| crystal | functional | separation work [J m⁻²] | shortest interfacial contact distance [Å] | interfacial dipole [eV] |
|---|---|---|---|---|
| Lu$_2$WO$_6$(001) covered by Dy$_2$O$_3$(110) | r²SCAN+rVV10 | 2.83 | 1.90 | -1.60 |